Q: What does r2SCAN+rVV10 give for RbLi2YCl6 (rubidium lithium yttrium chloride) (R-3)?
A: The 4p orbital population per Rb atom (occupied states) is 6.0, the VBM-referenced center of mass of the occupied Rb 4p partial DOS is -8.30 eV, the 4d orbital population per Y atom (occupied states) is 1.6, the 3p orbital population per Cl atom (occupied states) is 5.6 and the VBM-referenced center of mass of the occupied Cl 3p partial DOS is -1.02 eV.

Q: What does r2SCAN shifted to the HSE06 gap give for Ca2CuF6 (calcium copper fluoride) (Cmce)?
A: The refractive index along the a axis at 589 nm is 1.48, the n (E ∥ b, λ = 589 nm) is 1.46 and the n (E ∥ c, λ = 589 nm) is 1.46.

Task: estimate the r2SCAN+rVV10 result for CmOBr (P4/nmm).
Answer: absolute local spin moment on curium including SOC 6.17 μ_B

Task: estimate the GW (G0W0 from HSE06) result for HgAg2SiTe4 (I-42m).
Answer: calculated minimum direct band gap 0.88 eV, renormalisation factor Z at the valence-band maximum 0.76, quasiparticle weight at the conduction band minimum 0.78, calculated fundamental gap including spin–orbit effects 0.70 eV and calculated Eg^dir (with SOC) 0.70 eV

Q: What does r²SCAN give for Sc4NiTe (scandium nickel telluride) (Pnma)?
A: The NN Sc–Ni separation is 2.62 Å and the NN Sc–Te separation is 2.98 Å.

Q: What does r²SCAN give for Ca4Pt3Au (Pmm2)?
A: The volume-normalized absorption cross section of a small nanosphere in water (400–700 nm) is 16 μm²/μm³ and the volume-normalized absorption cross section of a small nanosphere in water (700–1350 nm) is 6.1 μm²/μm³.

Task: estimate the r²SCAN result for Sr3CuAu intermetallic (C2/m).
Answer: ωp 2.50 eV, root-mean-square Fermi velocity 3.43 ×10⁵ m/s, interconnect figure of merit ρλ 29.3 ×10⁻¹⁶ Ω m², plasma frequency along the direction where it is lowest 2.19 eV, maximum plasma energy ħω_p 2.83 eV and ρλ along the most favorable axis 23.7 ×10⁻¹⁶ Ω m²

Task: estimate the r²SCAN result for Tb2Co3Si5 (terbium cobalt silicide) (C2/c).
Answer: average net Bader charge per Tb atom 1.54 e, average net Bader charge per Co atom -0.74 e and average net Bader charge per Si atom -0.17 e